DFT results

formula, space group, functional, Se p contribution to the DOS at the Fermi level [%]
CuSc2Se4, Fd-3m, r²SCAN+rVV10, 66